Simulation summary

| crystal | symmetry | system | method | remark | result |
|---|---|---|---|---|---|
| w-aluminum nitride | - | Pd substitutional on Al, charge +2, spin 1/2, about Cs symmetry, nucleus: N with 3 Al at 1.90 to 1.95 Å and 1 Pd at 1.98 Å, 1.98 Å from the atom with the most spin, mean of 2 alike | r2SCAN on HSE06 geometries | in a test radical the isotropic part was over 25% off the all-electron value | isotropic part of the nitrogen-14 hyperfine tensor 18.5 MHz; nitrogen-14 anisotropic hyperfine parameter (A∥ − a)/2 12.8 MHz |
| beta-Si3N4 | P63/m | Al on Si's site next to B on Si's site, charge -1, spin 1/2, about Cs symmetry, nucleus: N with 1 B at 1.59 Å and 2 Si at 1.73 Å, 2.58 Å from the atom with the most spin, mean of 2 alike | DD-PBE0 on HSE06 geometries | - | isotropic part of the nitrogen-14 hyperfine tensor 4.93 MHz; nitrogen-14 anisotropic hyperfine parameter (A∥ − a)/2 1.75 MHz; C_Q(¹⁴N) -2.59 MHz; N↑ − N↓ in the atom's Voronoi cell 0.028 electrons |